First-principles data

1. hcp copper: LDA (VWN) electronic DOS in a window of about ±0.2 eV centered on the Fermi energy 0.323 states/eV per atom, ⟨v_F⟩ 9.686 10⁵ m/s
2. tetragonal TaNb2B2 (P4/mbm, no. 127), +3% biaxial strain in the (001) plane: WC electronic DOS in a window of about ±0.2 eV centered on the Fermi energy 0.325 states/eV per atom